{"compound": "Zr2Fe3Ge", "space_group": "P63/mmc", "system": "(0001) surface", "method": "DFT-r2SCAN", "O adsorption energy (r2SCAN) [eV]": -2.274}
{"compound": "KOCN", "space_group": "Ima2", "method": "derived from HSE06, and from the study of self-trapping (r2SCAN, with the carrier's self-interaction removed), with any spin-orbit correction", "calculated energy gap, corrected for any spin-orbit coupling, minus the depth of the self-trapped hole (STH) state measured from the VBM [eV]": 4.54}
{"compound": "Au7Zn", "space_group": "C2/m", "method": "r2SCAN+rVV10", "formation energy per atom [eV per atom]": -0.06}
{"compound": "ReTa", "space_group": "Pm-3m", "method": "DFT-r2SCAN", "volumetric mass density [g/cc]": 18.84, "atomisation energy per atom [eV per atom]": 8.26, "density of states at the Fermi level [per eV per atom]": 0.207}
{"compound": "GaCuTeS", "space_group": "Cc", "method": "HSEsol", "magnetic moment per atom [Bohr magnetons per atom]": 0.00}
{"compound": "hexagonal Al2SrO4", "space_group": "P6_3", "system": "iron interstitial (Fe_i)", "method": "DFT-r2SCAN", "interstitial iron binding energy [eV]": -4.41, "relaxation volume Ω_rel of an interstitial iron atom [Å3]": 4.9, "Δμ_tot of the cell upon incorporation of a single Fe atom [Bohr magnetons]": 2}
{"compound": "Zr4CaO9", "space_group": "C2/m", "method": "DFT-HSE06", "Nv*K* (electrons, HSE06)": 1.8, "minimum eigenvalue of the electron effective mass tensor at the HSE06 level [mₑ]": 0.55, "HSE06 minimum direct CB1–CB2 splitting near the CBM [eV]": 2.3, "assured electron complexity factor (HSE06)": 1.8, "assured HSE06 electron DOS effective mass [mₑ]": 1.94, "minimum vertical separation between the two lowest conduction bands near the CBM (HSE06, up to 5 eV) [eV]": 2.30}
{"compound": "InAlN2", "space_group": "P3m1", "system": "(11-20) surface", "method": "r2SCAN+rVV10", "IP [eV]": 5.36}
{"compound": "Ni2Zr2Hf3", "space_group": "C2/m", "method": "DFT-r2SCAN", "compression modulus [GPa]": 124}
{"compound": "Ge2Se3", "space_group": "P21/c", "system": "neutral Se vacancy", "method": "r2SCAN+rVV10", "net magnetic moment of the vacancy supercell relative to the pristine supercell [Bohr magnetons]": 0.00}
{"compound": "L10 NiCu", "space_group": "P4/mmm", "system": "(110) surface", "method": "DFT-r2SCAN", "work function [eV]": 4.81}
{"compound": "In2Au2Sr", "space_group": "Pnma", "method": "DFT-r2SCAN", "formation energy per atom [eV per atom]": -0.64}
{"compound": "InAu", "space_group": "Pnma", "method": "DFT-r2SCAN", "magnetic moment per atom [Bohr magnetons per atom]": 0.00}
{"compound": "Be2MoTa2", "space_group": "P4/mbm", "system": "(2 1 0) surface plane", "method": "DFT-r2SCAN", "work function [eV]": 4.62}
{"compound": "PbCs4Cl6", "space_group": "R-3c", "method": "r2SCAN+rVV10", "magnetic moment per atom [Bohr magnetons per atom]": 0.00}
{"compound": "Au2Hf", "space_group": "Immm", "system": "(1 1 0) surface plane", "method": "DFT-r2SCAN", "work function [eV]": 4.50}